Computed values

We ran r²SCAN on Ag1 B1 Hg2 S4 [Pmn2_1, orthorhombic] and found that its calculated density is 6.47 g/cm^3, its energy relative to competing phases is 31 meV per atom and its cohesive energy of the solid is 2.99 eV/atom.

When the (010) facet of kyanite (Al2SiO5) is calculated with r²SCAN+rVV10, the surface energy per unit area is 1.49 J/m2.

We ran r²SCAN on Fe1 Rh1 S4 [P2_1/c, monoclinic] and found that its magnetic moment is 0.14 μB/atom.

We ran Boltzmann equation in the hybrid HSE06 on kyawthuite (bismuth antimonate) (temperature: 300) and found that its average lattice thermal conductivity at 300 K from the Boltzmann transport equation (HSE06) is 7.78 W/(m K), its phonon thermal conductivity κ_ph in the direction where it is lowest, from the Boltzmann equation with HSE06 at 300 K is 6.01 W/(m K), its max/min LTC anisotropy at 300 K (DFT-HSE06 + BTE) is 1.78, its average phonon linewidth as a percentage of frequency at 300 K from a BTE calculation at the HSE06 level is 1.56 % and its fractional contribution of the wave-like channel to κ_ph at T = 300 K (BTE, HSE06 force constants) is 3.66 %.

When Mn3Ag [Pm-3m] (double counting: fixed, bands: r2scan, kelvin: 600) is calculated with r²SCAN+DMFT at 600 K with a fixed double counting, paramagnetic, with an assumed rate for phonons, the electrical resistivity ρ of the paramagnetic phase at 600 K from DMFT is 142 μΩ cm.

We ran r²SCAN on the (010) surface of Zr3AlO [Cmcm] and found that its surface energy per unit area is 1.59 J/m2.

When S1 Sc4 Te5 [C2/m, monoclinic] is calculated with r²SCAN+rVV10, the cutoff MFP giving half of the total lattice thermal conductivity at 300 K by the BTE with the r2SCAN meta-GGA is 26.5 nm and the r2SCAN BTE 4ph share of heat-carrying phonon scattering at T = 300 K is 6.7 %.

When the (112) facet of Al5 Hf1 Ir1 [P4/mmm, tetragonal] is calculated with r²SCAN, the work function φ is 4.64 eV.

We ran derived from AMSET without the carriers' screening of phonons (r²SCAN's bands fitted to HSE06's, with spin-orbit coupling), and from the phonons' Boltzmann equation (r²SCAN+rVV10) on chalcopyrite BeSnP2 (temperature: 300) and found that its ZT_max (p-type, T = 600 K, κ_ph scaled from 300 K) is 0.129.

We ran r²SCAN on the (100) facet of C15 CaPt2 [Fd-3m, cubic] and found that its work function φ is 3.49 eV.

We ran DD-r²SCANH with spin-orbit coupling on Br3 In1 Sn1 [R3c, rhombohedral] and found that its calculated bandgap is 3.73 eV.

When La2 O5 Re1 [I4/m, tetragonal] is calculated with DD-r²SCANH with spin-orbit coupling, the calculated bandgap is 2.60 eV.

We ran r²SCAN on cubic K2LiAlF6 [Fm-3m, cubic] and found that its largest principal value of the r2SCAN BTE lattice thermal conductivity tensor at 300 K is 2.70 W/(m K).

We ran Boltzmann equation in r²SCAN on Ba1 Nb8 O14 [Pbam, orthorhombic] and found that its proportion of the phonon thermal conductivity due to interband tunnelling at 300 K in r2SCAN is 6.90 %, its highest-to-lowest directional ratio of lattice thermal conductivity κ_l at 300 K obtained by solving the BTE with r2SCAN force constants is 1.46, its smallest principal value of the lattice thermal conductivity tensor at 300 K from the Boltzmann transport equation with r²SCAN is 5.38 W/(m K), its r2SCAN average phonon linewidth-to-frequency ratio at 300 K is 1.2 % and its average κ_L at 300 K (BTE, r2SCAN) is 6.52 W/(m K).

When Hf1 N5 Sc4 [I4/mmm, tetragonal] is calculated with r²SCAN, the magnetic moment is 0.00 μB/atom.

When Ca1 Cu2 O4 [I4_1/a, tetragonal] is calculated with AMSET without the carriers' screening of phonons (r²SCAN's bands fitted to HSE06's, with spin-orbit coupling), the fraction of electron scattering due to polar phonons in the pure crystal at 600 K is 96 %, the AMSET n-type PF_best/PF_worst at 600 K and the optimal doping for the best axis is 1.1, the AMSET power factor at 600 K and optimal electron doping along the most favourable axis is 9.1 μW/(cm K²), the AMSET n-type conductivity at 600 K for n = 10¹⁹ cm⁻³ is 10 S/cm and the electron mobility at n = 10¹⁹ cm⁻³ and 600 K (AMSET) is 6 cm²/(V s).

When Hf3CuSi3 [C2/m] is calculated with r²SCAN, the enthalpy of formation is -0.76 eV/atom.

We ran Boltzmann equation in r²SCAN+U on Mg8Mn3O11 [R-3m] (remark: without scattering by spins) and found that its ratio of κ_ph along the most conductive direction to that along the least conductive (300 K, Boltzmann equation, r²SCAN+U) is 1.61, its lowest directional κ_L at 300 K (r2SCAN+U, phonon BTE) is 8.77 W/(m K) and its isotropically averaged lattice contribution to the thermal conductivity at 300 K (DFT+U, r2SCAN functional) is 12.3 W/(m K).

We ran r²SCAN on Gd3 Mg1 O1 [Pm-3m, cubic] and found that its magnetic moment is 0.00 μB/atom.

When ZnV3O8 [Iba2] is calculated with r²SCAN+U, with HSE06's ε∞, the static k value is 12.4.

We ran r²SCAN on La3 Ni3 Zn1 [Cmcm, orthorhombic] and found that its calculated density is 7.43 g/cm^3, its energy relative to competing phases is 0 meV per atom, its cohesive energy of the solid is 4.19 eV/atom and its electronic DOS g(E_F) is 0.74 per eV per atom.

When Ge2 Te3 [C2/m, monoclinic] (temperature: 300) is calculated with r²SCAN+rVV10, the c-axis κ_lat at 300 K from first-principles Boltzmann transport (r²SCAN) is 0.35 W/(m K).

We ran rev-vdW-DF2 on Ge1 Y1 Zn1 [P6_3/mmc, hexagonal] and found that its calculated bandgap is 0.00 eV.

We ran r²SCAN+rVV10 on the (100) surface of Li2Pt2Sn [P-1] and found that its work function φ is 3.14 eV.